Calculations on LaCo₃Ni₂ (space group P6/mmm) with r2SCAN+SOC yield a La orbital moment for magnetization along the c axis of -0.008 Bohr magnetons and a La orbital moment for magnetization along the a axis of -0.017 Bohr magnetons. With r2SCAN+SOC, we obtain for Ti₂CrIr₂PdAl₂ (space group P4̄m2) a Ti orbital moment for magnetization along the c axis of -0.014 Bohr magnetons, a Cr orbital moment for magnetization along the c axis of 0.027 Bohr magnetons, a Pd orbital moment for magnetization along the c axis of 0.009 Bohr magnetons, a Ti orbital magnetic moment (spin quantization axis along [110]) of -0.013 Bohr magnetons, a Cr orbital magnetic moment (spin quantization axis along [110]) of 0.047 Bohr magnetons and a Pd orbital magnetic moment (spin quantization axis along [110]) of 0.011 Bohr magnetons. With r2SCAN+SOC, we obtain for Ta₂Co₃Rh₃ (space group Pmmm) a Ta orbital moment for magnetization along the c axis of -0.013 Bohr magnetons and a μ_orb of Ta (spins ∥ b) of -0.011 Bohr magnetons. Calculations on Co₃Ru (space group P6₃/mmc) with r2SCAN+SOC yield a Ru orbital moment for magnetization along the c axis of 0.024 Bohr magnetons and a Ru orbital moment for magnetization along the a axis of 0.031 Bohr magnetons. Calculations on LiFeAs₂O₇ (space group C2) with r2SCAN+SOC yield a μ_orb of Fe (spins ∥ b) of 0.013 Bohr magnetons and an orbital magnetic moment of iron with spins along [1 0 0.92] of 0.014 Bohr magnetons. With r2SCAN+SOC, we obtain for Fe₂Ni₂Pd₂Pt (space group C2/m) an orbital magnetic moment of palladium with spins along [1 0 −0.80] of 0.025 Bohr magnetons and an orbital magnetic moment of platinum with spins along [1 0 −0.80] of 0.100 Bohr magnetons. With r2SCAN+SOC, we obtain for MnIr₅ (space group Amm2) an orbital magnetic moment of manganese with spins along [0 1 0.54] of 0.079 Bohr magnetons. With r2SCAN+SOC, we obtain for MnGa (space group I4/mmm) a Mn orbital moment for magnetization along the c axis of 0.007 Bohr magnetons and a Mn orbital moment for magnetization along the a axis of 0.008 Bohr magnetons. Calculations on Co₂RuIr (space group I4̄m2) with r2SCAN+SOC yield a Ru orbital moment for magnetization along the c axis of 0.021 Bohr magnetons, an Ir orbital moment for magnetization along the c axis of -0.012 Bohr magnetons and a Ru orbital moment for magnetization along the a axis of 0.038 Bohr magnetons. With r2SCAN+SOC, we obtain for NiRhPtZn (space group I-4m2) a Rh orbital moment for magnetization along the c axis of 0.022 Bohr magnetons, a Pt orbital moment for magnetization along the c axis of 0.055 Bohr magnetons, a Ni orbital moment for magnetization along the a axis of 0.051 Bohr magnetons, a Rh orbital moment for magnetization along the a axis of 0.036 Bohr magnetons and a Pt orbital moment for magnetization along the a axis of 0.071 Bohr magnetons. With r2SCAN+SOC, we obtain for FeNiRh₄Ga₂ (space group P4/mmm) a Fe orbital moment for magnetization along the c axis of 0.057 Bohr magnetons, a Rh orbital moment for magnetization along the c axis of 0.029 Bohr magnetons, a Fe orbital moment for magnetization along the a axis of 0.056 Bohr magnetons and a Rh orbital moment for magnetization along the a axis of 0.028 Bohr magnetons. With r2SCAN+SOC, we obtain for MnMoS₄ (space group P6̄m2) a Mn orbital moment for magnetization along the c axis of 0.014 Bohr magnetons and a Mn orbital magnetic moment (spin quantization axis along [1 1̄ 0]) of 0.000 Bohr magnetons. With r2SCAN+SOC, we obtain for VAt₂ (space group P3̄m1) an orbital magnetic moment of astatine with spins along [0.50 1 −0.72] of 0.013 Bohr magnetons and an At orbital moment for magnetization along the a axis of 0.011 Bohr magnetons. With r2SCAN+SOC, we obtain for TaMnGe (space group Pnma) a Ta orbital moment for magnetization along the c axis of -0.027 Bohr magnetons, a Mn orbital moment for magnetization along the c axis of 0.064 Bohr magnetons, a Ge orbital moment for magnetization along the c axis of -0.001 Bohr magnetons, a μ_orb of Ta (spins ∥ b) of -0.035 Bohr magnetons, a μ_orb of Mn (spins ∥ b) of 0.076 Bohr magnetons and a μ_orb of Ge (spins ∥ b) of -0.002 Bohr magnetons. With r2SCAN+SOC, we obtain for MnIrPtAl (space group I4̄m2) a Mn orbital moment for magnetization along the c axis of 0.053 Bohr magnetons and a Mn orbital moment for magnetization along the a axis of 0.040 Bohr magnetons. Calculations on Hf₅MoFe₄ (space group P4/mmm) with r2SCAN+SOC yield a Mo orbital moment for magnetization along the c axis of 0.002 Bohr magnetons and a Mo orbital moment for magnetization along the a axis of 0.005 Bohr magnetons.